Calculated properties

Compound; Space group; Case; Method; Remark; Result
AsPS6Sn2; R3; -; CAM-B3LYP; -; calculated band gap 4.46 eV
RhNi3; I4/mmm; on the lattice of CoNi3; DFT-PBEsol; -; "density of states within about 0.2 eV of the Fermi level 1.502 states/eV per atom; mean Fermi velocity 2.369 10⁵ m/s; spin polarisation near the Fermi level -11.37 %; largest spin moment on one atom 0.603 μB"
AlMoTi4; P4/mmm; -; DFT-PBEsol; -; lowest optical phonon at the zone centre (negative if imaginary) 85.18 cm⁻¹
CsNa2O4Sb; I-42m; -; r2SCAN+D3(BJ); without LO-TO splitting; highest zone-center phonon 721 cm-1
Al5N2PSb2; Cm; -; DFT-HSE06; -; density of states within about 0.4 eV of the Fermi level 0.125 states/eV per atom
SrCdO2; Pnma; -; DFT-r2SCAN; -; calculated band gap 1.21 eV
BCuHg2S4; I-4; -; DFT-PBEsol; -; "elastic constant C33 99.44 GPa; elastic constant C44 39.21 GPa; Poisson's ratio (Hill average) 0.343; longitudinal speed of sound in a polycrystal 4.301 km/s; transverse speed of sound in a polycrystal 2.104 km/s; elastic Debye temperature 264.6 K"
Pt3RuSr8; Pm-3m; -; HISS; -; lowest optical phonon at the zone centre (negative if imaginary) -43.37 cm⁻¹
Ba2LaO6Ru; R-3; +2% strain along [11-20], no Poisson relaxation; PET-OMat-S (machine-learned potential); not the ground state; "energy relative to the unstrained cell 3.410 meV/atom; uniaxial stress, positive in tension 3.411 GPa"
ZrTaGaC; P-3m1; -; OFR2; -; formation energy -0.69 eV/atom
GaGeNaS4; I-4; -; SCAN; -; electron effective mass 0.48 m_e
HfS6Se4Sn4; P3m1; biaxially strained by -1.5% in the (0001) plane; r2SCAN+D3(BJ); -; lowest optical phonon at the zone centre (negative if imaginary) 12.68 cm⁻¹
IrPS; P213; -; DFT-PBEsol; without LO-TO splitting; highest zone-center phonon 469 cm-1
HfN4Ti2Zr; I4/mmm; -; WC; -; calculated band gap 0.00 eV
stannite-type CdCu2GeTe4; -; +1.6% uniaxial deformation along [001]; AM05; -; "energy relative to the unstrained cell 0.811 meV/atom; uniaxial stress, positive in tension 0.605 GPa"
CdHgS2; P3m1; -; HSE12; -; volume 25.6 Å³/atom
Au5Zn; P2/m; -; DFT-PBEsol; -; volume 16.5 Å³/atom
GeSi4Sn; Imm2; -; DFT-PBEsol; -; calculated band gap 0.21 eV
CsGeIO6; P312; -; PBEsol+D3(BJ); -; "lowest optical phonon at the zone centre (negative if imaginary) 58.66 cm⁻¹; mean electronic relative permittivity 3.189; long-wavelength refractive index (mean over directions) 1.786; birefringence (extraordinary less ordinary index) -0.206"
Cs2SnCl2I2; I4/mmm; -; DFT-PBEsol; doubtful: two programs disagree under PBEsol; static dielectric constant 24.3
C8Ge3Si5; P3m1; -; DFT-PBEsol; -; electron effective mass 0.39 m_e
C3Si3Sn2; Pm; keeping the Ge2Si3C3 lattice; DFT-r2SCAN; without LO-TO splitting; highest zone-center phonon 1009 cm-1
AlGa2N4Sc; P-4m2; -; PBE0; -; calculated smallest direct gap 4.542 eV
RbCdSbBr3Cl3; P1; +1.6% uniaxial strain along [100], other dimensions held; DFT-PBEsol; without LO-TO splitting; highest zone-center phonon 222 cm-1
Ca2Al3Ge; P-6m2; -; DFT-PBEsol; -; resistivity times mean free path, ρλ (along c) 29.57 10⁻¹⁶ Ω m²
MoNbP3Ti; R3; -; DFT-PBEsol; -; volume 14.8 Å³/atom
CdCuLu; P63/mmc; -; DFT-HSE06; -; formation energy -0.22 eV/atom
AgFPbSe; P4/nmm; biaxially strained by -1% in the (001) plane; r2SCAN+rVV10+SOC; -; "energy relative to the unstrained cell 1.120 meV/atom; mean in-plane stress, positive in tension -0.913 GPa"
BiIn4PSb2; Amm2; -; DFT-HSE06; -; lowest optical phonon at the zone centre (negative if imaginary) 23.12 cm⁻¹
EuFLiS; P4/nmm; -; DFT-HSE06; -; "shear modulus (Hill average) 33.64 GPa; Young's modulus (Hill average) 83.32 GPa; elastic constant C11 113.6 GPa; elastic constant C12 19.33 GPa; elastic constant C13 34.06 GPa; elastic constant C33 78.41 GPa"
Be2Si2AsP3; C2; -; DFT-HSE06; doubtful: it includes the strain energy of another functional's geometry; energy of mixing from BeSiP2 and BeSiAs2 in the I-42d structure 4.645 meV/atom
F2KNa; R-3m; -; r2SCAN+D4+SOC; -; formation energy -2.62 eV/atom